DFT results

Crystal  Case  Theory  Remark  Segregation energy at the most stable site, relative to an interstitial site in bulk Cu (negative = favorable segregation) [eV]
C at the Σ5 (001) twist grain boundary in fcc Cu  one solute atom per 0.64 nm²  RPBE  the same calculation in r2SCAN missed its lab check  -0.60